Calculated properties

A (100)-oriented surface of Si$_{2}$CGe (space group #115) (5.2 Å thick) was studied in DFT-PBEsol, where its density of states within about 0.2 eV of the Fermi level equals 0.358 states/eV per atom.
A (110)-oriented surface of InSb (14.1 Å thick) was studied in PBE+D3 (remark: doubtful: it includes the strain energy of another functional's geometry), where its surface energy equals 0.5 J/m².
A (110)-oriented surface of Cs$_{2}$MoTlF$_{6}$ (space group #225) (13.5 Å thick) was studied in HSE06@PBE, where its electron affinity equals 1.8 eV.
Within DFT-PBE, the (100) surface of WMoN2 (space group Pnnm) (7.4 Å film) is found to have a computed band gap of 0.0 eV.
ordered Hf$_{0.5}$Ti$_{0.5}$N (space group #123) was studied in DFT (LDA) (remark: doubtful: it includes the strain energy of another functional's geometry), where its formation energy equals -2.1 eV per atom.
Co$_{3}$Pd$_{2}$ (space group #12) was studied in SevenNet-0 (machine-learned potential), where its formation energy equals 0.1 eV per atom.
The (11-20) surface of V2MnCoSb2 (space group R3m) (4.1 Å film) was studied in DFT (LDA) (remark: doubtful: it includes the strain energy of another functional's geometry), where its surface energy equals 2.0 J/m².
Within DFT-PBEsol, a (10$\bar{1}$0)-oriented surface of MgTe (space group #186) (11.8 Å thick) is found to have a mean distance to the nearest neighbour of 2.727 Å, a distance between the film's outermost nuclei of 11.19 Å and a shortest distance between two atoms of 2.629 Å.
Neutral La on the Gd site in LaGdO$_{3}$ (space group #156) (referenced to the elemental phases, 30 atoms per supercell, biaxial ε$_{∥}$ = +1% in (0001)) was studied in MACE-MPA-0 (machine-learned potential), where its formation energy equals -0.1 eV.
In the lab, NiSi (Pnma) shows a work function of 4.82 eV. A (100)-oriented surface of MnP-type NiSi (space group #62) (7.7 Å thick) was studied in DFT-PBEsol, where its work function equals 4.7 eV.
A (110)-oriented surface of PtNiSi$_{2}$ (space group #99) (9.2 Å thick) was studied in PET-OMat-S (machine-learned potential), where its surface energy equals 0.7 J/m².
Within DFT-r2SCAN, SrLaCuBO$_{5}$ (space group #100) is found to have a density of states within about 0.4 eV of the Fermi level of 0.096 states/eV per atom.
Within DFT (LDA), GeSi$_{2}$ (space group #156) (remark: doubtful: it includes the strain energy of another functional's geometry) is found to have a formation energy of 0.0 eV per atom.
A (110)-oriented surface of CoNiSi$_{4}$ (space group #12) (10.8 Å thick) was studied in DFT-PBE, where its work function equals 5.0 eV.
Within DFT-PBEsol, a substitutional Zn impurity at the Cu site in InCu$_{3}$O$_{2}$ (space group #166) (1 in every 12 substituted) is found to have a lattice constant a of 5.773 Å, a lattice constant c of 9.577 Å, a mean distance from the doped site to its 2 nearest neighbours of 1.974 Å and a change in volume per atom of -0.483 %.
A (10$\bar{1}$0)-oriented surface of Mg$_{2}$PtSi (space group #194) (11.0 Å thick) was studied in DFT-PBE (remark: doubtful: it includes the strain energy of another functional's geometry), where its surface energy equals 1.4 J/m².